Calculated properties

Compound	Space group	Method	Remark	Bulk modulus K [GPa]	measured
barium copper oxide (Ba3Cu2O5)	Immm	DFT-PBEsol	-	100	-
magnesium gallium nitride (Mg4Ga2N)	I41/amd	DFT-PBEsol	-	70	-
intermetallic CaAgCu2Ni2	Imm2	SevenNet-0 (machine-learned potential)	-	100	-
Ta8In2SnPbC4	Imm2	SevenNet-l3i5 (machine-learned potential)	-	158	-
AgAu3Hg4Se2S2	P1	PET-MAD-S 1.6 (machine-learned potential)	doubtful: it relaxed to a cell whose proportions differ from the given one's by over 8%	27	-
intermetallic Zr3In	P63/mmc	MACE-MPA-0 (machine-learned potential)	-	98	-
Co2AgAl4	R3m	PET-OMat-S (machine-learned potential)	-	106	-
Au2CuAgGe8P8	P2	PET-OMAD-S (machine-learned potential)	-	77	-
Sc6CuSe2	P-62m	DFT-r2SCAN	-	80	-
Ba3CaZn4Sn4	C2/m	PET-OMat-S (machine-learned potential)	-	34	-
titanium manganese silicide (Ti2Mn3Si)	P63/mmc	DFT-PBEsol	-	226	-
intermetallic Mg2NiAg	Fm-3m	PET-OMat-S (machine-learned potential)	-	75	-
ZnSiO3	Pnma	rigid-ion Morse (force field)	-	242	ZnSiO3 (high-pressure P21/c clinopyroxene): bulk modulus 68 GPa (K0 of high-pressure phase)
intermetallic V2WRh	P4/mmm	DFT-PBEsol	-	254	-
Rh8Co	I4/mmm	DFT-PBEsol	not the ground state	281	-
Mg2Cd4TeSe5	P1	PET-OMat-S (machine-learned potential)	-	43	-
Zn7S3Te3Se	Cm	Stillinger-Weber (force field)	-	87	-
cadmium mercury magnesium oxide (CdHgMgO3)	Cc	MACE-MPA-0 (machine-learned potential)	-	96	-
intermetallic V2Ru	Cmcm	MACE-MPA-0 (machine-learned potential)	-	242	-
CsMoTeO6	P312	PET-OMat-S (machine-learned potential)	-	47	-
tantalum niobium germanide (TaNb2Ge2)	P4/mbm	PET-MAD-S 1.6 (machine-learned potential)	-	165	-
intermetallic PdPtIn2	P4/mmm	DFT-PBEsol	-	149	-
intermetallic TaW6	I4/mmm	DFT-PBEsol	-	305	-
intermetallic MoPt5Cu4	P4/mmm	EAM (force field)	-	194	-
ordered Mg0.25Hg0.25Zn0.5Te	I-4	DFT-HSE06	-	43	-
ordered Ba0.5Sr1.5RhH5	Pmm2	PET-OMat-S (machine-learned potential)	-	38	-
Sc5CO5	C2/m	DFT-PBEsol	-	171	-
Sc5As4Se	Immm	DFT-PBEsol	-	92	-
lanthanum yttrium lutetium oxide (La3YLu4O12)	Pm	MACE-MPA-0 (machine-learned potential)	-	144	-
ordered HfSb0.5As0.25P0.25	P-3m1	DFT-PBEsol	-	127	-
YPt2B2C	I4/mmm	PET-OMat-S (machine-learned potential)	-	205	-
intermetallic Ni4In2Sn5Bi	P-42m	DFT-PBEsol	-	91	-